Within r2SCAN with spin–orbit coupling, La$_{2}$CF$_{2}$ (P-3m1) is found to have an E$_{g}$ (r2SCAN+SOC) of 1.00 eV.
Within r2SCAN with spin–orbit coupling, C$_{24}$H$_{24}$N$_{2}$O$_{2}$ (P-1) is found to have an E$_{g}$ (r2SCAN+SOC) of 0.93 eV.